When the (201̄) facet of Pd₅Ge₃ (No. 15) is calculated with DFT (r2SCAN), the vacuum work function is 4.59 eV. When the (112) facet of ZrRhGe (No. 62) is calculated with DFT (r2SCAN), the vacuum work function is 4.30 eV. We ran DFT (r2SCAN) on the (113̄) facet of W₂Re (No. 12) and found that its vacuum work function is 4.97 eV. We ran DFT (r2SCAN) on the (211) facet of LuFe₄P₂ (No. 136) and found that its vacuum work function is 4.21 eV. We ran DFT (r2SCAN) on the (112) facet of MgCuZn (No. 74) and found that its vacuum work function is 4.07 eV. When the (010) facet of RuNbO₄ (No. 14) is calculated with DFT (r2SCAN), the vacuum work function is 5.71 eV. We ran DFT (r2SCAN) on the (101̄1) facet of C14 MgIr₂ and found that its vacuum work function is 4.43 eV. We ran DFT (r2SCAN) on the (100) facet of ScFeGe₂ (No. 55) and found that its vacuum work function is 3.66 eV. When the (110) facet of half-Heusler TaFeSb (No. 216) (NM calculation) is calculated with DFT (r2SCAN), the vacuum work function is 4.18 eV. When the (301) facet of MoGa₂ (No. 70) is calculated with DFT (r2SCAN), the vacuum work function is 4.35 eV. We ran DFT (r2SCAN) on the (105) facet of SmNi₂As₂ (No. 139) (NM calculation) and found that its vacuum work function is 3.45 eV. We ran DFT (r2SCAN) on the (110) facet of Zr₂Ge₃ (No. 59) and found that its vacuum work function is 4.09 eV. We ran DFT (r2SCAN) on the (101̄0) facet of Mg₄Zn₇Al₁₀ (No. 147) and found that its vacuum work function is 4.03 eV. When the (201) facet of Nb₁₀ZnAl₄ (No. 136) is calculated with DFT (r2SCAN), the vacuum work function is 3.84 eV. When the (112) facet of SrZn₄ (No. 139) is calculated with DFT (r2SCAN), the vacuum work function is 3.30 eV. We ran DFT (r2SCAN) on the (100) surface of Ta2S (P2/c) and found that its vacuum work function is 4.48 eV.